Simulation summary

Crystal & System & Theory & Remark & Molecular E_ads, negative for exothermic adsorption [eV] \\
\hline
clean Co(0001) & bis(ethylcyclopentadienyl)ruthenium adsorbed on a full inhibitor layer of trimethoxy(propyl)silane (bound by Si(nPr)(OMe)3 → SiC6H15O3* + ½ H2; 1.4 per nm²), 1.47 nm² of surface per supercell & optB88-vdW//r2SCAN+rVV10 & not checked against measurements; the inhibitors move aside, over an unknown barrier & -1.15 \\
clean NiAl(110) surface & HfCl4 adsorbed on a full inhibitor layer of butanethiol (bound by BuSH → C4H9S* + ½ H2; 6.5 per nm²), 0.92 nm² of surface per supercell & rev-vdW-DF2//r2SCAN+rVV10 & not checked against measurements & -0.30 \\
clean Mo(110) & MoCl5 adsorbed on a full inhibitor layer of benzoic acid (bound by PhCOOH → C7H5O2* + ½ H2; 2.0 per nm²), less one molecule per cell,, 1.54 nm² of surface per supercell & optB88-vdW//r2SCAN+rVV10 & not checked against measurements; the adsorbed precursor has a lower state, perhaps behind a barrier & -6.10 \\
clean Cu(111) & bis(cyclopentadienyl)dimethylhafnium adsorbed on a full inhibitor layer of aniline (bound by aniline → C6H6N* + ½ H2; 5.4 per nm²), less one molecule per cell,, 1.48 nm² of surface per supercell & rev-vdW-DF2//r2SCAN+rVV10 & not checked against measurements & -0.51 \\
hydroxylated monoclinic HfO2(-111), with 2.3 terminal OH and 2.3 bridging OH per nm² & bis(ethylcyclopentadienyl)ruthenium adsorbed on a full inhibitor layer of aniline (bound by aniline + OH* → C6H6N* + H2O; 4.6 per nm²), less one molecule per cell,, 1.31 nm² cell & ωB97M-V//r2SCAN+rVV10 & not checked against measurements & -0.95 \\
Si(100)-(2×1), with one H on each dimer atom, carrying the product of Ru(chd)(CO)3 → Ru(chd)(CO)2* + CO & H2 adsorbed, 1.18 nm² of surface per supercell & ωB97M-V//r2SCAN+rVV10 & not checked against measurements & -0.08 \\
clean Ru(0001) & tricarbonyl(trimethylenemethane)ruthenium adsorbed on a full inhibitor layer of (3-aminopropyl)triethoxysilane (bound by APTES → SiC9H22NO3* + ½ H2; 1.3 per nm²), less one molecule per cell,, 1.57 nm² of surface per supercell & rev-vdW-DF2//r2SCAN+rVV10 & not checked against measurements & -0.84 \\
amorphous SiO2 with 4.1 OH per nm² & tetrakis(dimethylamido)hafnium adsorbed on a full inhibitor layer of octylphosphonic acid (bound by OctPO3H2 + OH* → PC8H18O3* + H2O; 4.1 per nm²), 1.45 nm² cell & rev-vdW-DF2//r2SCAN+rVV10 & not checked against measurements; one patch of a glass that a learned potential made; the slab has a lower form & -0.67 \\
amorphous TiO2 film surface with an areal OH density of 4.1/nm² & TiCl4 adsorbed on a full inhibitor layer of acetylacetone (enol) (bound by Hacac + OH* → C5H7O2* + H2O; 2.0 per nm²), 1.46 nm² of surface per supercell & optB88-vdW//r2SCAN+rVV10 & not checked against measurements; one patch of a glass that a learned potential made & -1.20 \\
clean TiN(100) surface & Co(CO)3(NO) adsorbed, 1.16 nm² of surface per supercell & RPBE//r2SCAN+rVV10 & not checked against measurements; its electronic state is in doubt; the adsorbed molecule has a nearly broken bond & -0.22 \\
W(110), with half a layer of O in threefold hollows (2×1) & tetrakis(dimethylamido)hafnium adsorbed on a full inhibitor layer of (dimethylamino)trimethylsilane (bound by SiMe3(NMe2) → SiC3H9* + C2H6N*; 1.2 per nm²), 1.70 nm² cell & rev-vdW-DF2//r2SCAN+rVV10 & not checked against measurements & -0.76 \\
amorphous Si3N4 with F and NH surface densities of 4.3 and 4.3 nm⁻², respectively & bis(cyclopentadienyl)ruthenium adsorbed, 1.16 nm² of surface per supercell & rev-vdW-DF2//r2SCAN+rVV10 & not checked against measurements; one patch of a glass that a learned potential made; the slab has a lower form & -0.59 \\
bare TaN(100) (cubic, distorted) & MoO2Cl2 adsorbed on a full inhibitor layer of acetic acid (bound by AcOH → C2H3O2* + ½ H2; 5.2 per nm²), less one molecule per cell,, 1.54 nm² of surface per supercell & r2SCAN+rVV10 & not checked against measurements; its electronic state is in doubt; the ideal slab's distortion is peculiar to this cell & -4.27 \\
AlN(0001), with NH2 on three in four of the top Al atoms and NH3 on the rest, carrying the product of Ru(C6H6)(chd) → Ru(C6H6)* + chd & H2 adsorbed, 1.00 nm² of surface per supercell & r2SCAN+rVV10 & not checked against measurements; its electronic state is in doubt; the polar slab has an unscreened field; the precursor's own reaction is doubtful; the reference surface relaxed to a lower form & -0.07 \\
disordered RuO2 layer on Ru(0001), with 3.8 OH per nm² (a model of ruthenium's native oxide), carrying the product of WF6 → WF5* + F* (with further changes of bonds) & H2 adsorbed, 1.57 nm² of surface per supercell & rev-vdW-DF2//r2SCAN+rVV10 & not checked against measurements; its electronic state is in doubt; one patch of a glass that a learned potential made; the precursor's own reaction is doubtful & -0.07 \\
bare NiSi(010), in the setting Pnma, whose b is the shortest axis & MoO2Cl2 adsorbed on a full inhibitor layer of butanethiol (bound by BuSH → C4H9S* + H*; 4.4 per nm²), 1.13 nm² cell & rev-vdW-DF2//r2SCAN+rVV10 & not checked against measurements; the slab has a lower form & -0.72 \\